DFT results

According to rev-vdW-DF2, adsorbed C2H4 on Ir(111) with preadsorbed I at 3.9 atoms/nm² (1.03 nm² cell) has a shortest C–Ir bond length between adsorbate and surface of 2.14 Å, an adsorbate C–H bond length of 1.10 Å and an adsorbate C–C bond length of 1.50 Å.
At the rev-vdW-DF2 level, CH3N(CH)CH on the Al/Ir-terminated (110) surface of IrAl shows a shortest C–Ir bond length between adsorbate and surface of 1.95 Å, an adsorbate C–H bond length of 1.10 Å and a length of the longest C-N bond within the adsorbed species of 1.48 Å.